With GGA-PBE, we obtain for WReS2Se2 [P3m1] an electronic density of states near the Fermi level (within about 0.2 eV) of 0.493 states/eV per atom. Calculations on HfMoO5 [C2/m] (Cm order with 86% unlike pairs) with GGA-PBEsol (remark: doubtful) yield a CBM effective mass of 0.82 m0. Calculations on IrCu [P4/mmm] with MACE-MPA-0 (machine-learned potential) yield a lowest Γ-point phonon frequency excluding acoustic modes (imaginary reported as negative) of 143.6 1/cm. Calculations on AlSn [Pm-3m] with GGA-PBE yield an electronic density of states near the Fermi level (within about 0.2 eV) of 0.518 states/eV per atom. With GGA-PBE, we obtain for Mg4VN4 [P-43m] (+2.4% biaxial strain in the (001) plane, other dimensions held) a net magnetic moment μ of 0.11 Bohr magnetons per atom. Calculations on HfZrMo4N6 [P3m1] with PET-OMat-S (machine-learned potential) yield a Hill shear modulus of 176.8 GPa, an isotropic Young's modulus in the Voigt–Reuss–Hill (VRH) scheme of 440.3 GPa, an elastic tensor component C11 of 438.1 GPa, an elastic tensor component C12 of 144.2 GPa, an elastic tensor component C13 of 217.4 GPa and an elastic tensor component C33 of 637.0 GPa. Calculations on Al2O3 [R3m] (+1.5% uniaxial strain along [11-20]) with rigid-ion Morse (force field) yield a strain energy of 1.008 meV atom⁻¹ and a σ_uniaxial (tensile > 0) of 2.417 GPa. Calculations on NaLiTa2O6 [R3] with GGA-PBE yield a CBM effective mass of 0.90 m0. Calculations on W2MoReS8 [Pmm2] with LDA (remark: doubtful: it includes the strain energy of another functional's geometry) yield a formation energy per atom of -0.91 eV/atom. Calculations on KYF2I2 [R3m] with SevenNet-l3i5+D3(BJ) (machine-learned potential) yield a volume of 27.3 Å³/atom. Calculations on LiBeBi [P4/nmm] with GGA-PBEsol yield a hole effective mass (harmonic mean over directions) of 0.157 m0. Calculations on Ba4Zr3VO12 [P4/mmm] with PBE+U yield a formation energy per atom of -3.51 eV/atom. Calculations on WSSe [P-6m2] with PBE+D3(BJ) yield a volume of 18.6 Å³/atom. Calculations on antifluorite Rb2Se (+2.4% biaxial strain in the (110) plane) with r²SCAN+D3(BJ)-ATM yield a calculated direct gap Eg,dir of 2.443 eV. With LDA, we obtain for KLi3H8N4 [I-4] (remark: doubtful: it includes the strain energy of another functional's geometry) a formation energy per atom of -0.63 eV/atom. Calculations on Ta2VRu3Si3 [Amm2] with optB88-vdW yield a net magnetic moment μ of 0.04 Bohr magnetons per atom.